Simulation summary

ZB gallium monoarsenide, Ta interstitial defect (Ta$_{i}$), charge +2, spin 3/2, about Td symmetry, nucleus: As with 4 Ga at 2.45 to 2.46 Å, 6.34 Å from the atom with the most spin, mean of 24 alike; PBEsol on HSE06 geometries; quadrupole coupling constant e²qQ/h of ⁷⁵As 6.62 MHz; net spin within the atom's Voronoi cell 0.005 electrons